| Formula | Space group | Case | Functional | Remark | Result |
|---|---|---|---|---|---|
| ordered Si0.5Ge0.5 | P-3m1 | neutral V_{Ge} (next to 1 Ge and 3 Si), (0001) biaxial strain ε = -1.2%, 32-atom cell, Si-rich limit | optB88-vdW | doubtful: it includes the strain energy of another functional's geometry | ΔEf 2.35 eV |
| LaBiAl2O6 | P4/mmm | - | HSE06@PBE | - | computed band gap 4.60 eV |